HSE06 hybrid DFT predicts that In3GaP2Sb2 [No. 5] has a highest zone-centre vibration of the computed cell of 335.4 cm⁻¹ and an energy of mixing from In2PSb and Ga2PSb in the I-42d structure of 8.100 meV/atom.

r²SCAN+D3(BJ) predicts that In2AlGaO6 [No. 8] has a highest zone-centre vibration of the computed cell of 796.0 cm⁻¹ and an energy of mixing from InAlO3 and InGaO3 in the Cmc21 structure of 2.063 meV/atom.

SevenNet-l3i5 (machine-learned potential) predicts that Rb2TeBr3Cl3 [No. 8] has a highest zone-centre vibration of the computed cell of 244.2 cm⁻¹ and an energy of mixing from Rb2TeBr6 and Rb2TeCl6 in the I4/m structure of 1.144 meV/atom.

PET-MAD-S 1.6 (machine-learned potential) gives KAgNaIrH6 [No. 216] a highest zone-centre vibration of the computed cell of 2144 cm⁻¹.